First-principles data

Within AM05, Zr at the Ru position (ZrRu) in B20 RuGe (#198) (sublattice concentration 1/16) (remark: doubtful) is found to have a net spin moment of the cell of 0.106 μB and a largest spin moment on one atom of 0.013 μB.

SrCaAu2Ga2 (#164) was studied in r2SCAN, where its energy of formation equals -0.74 eV per atom.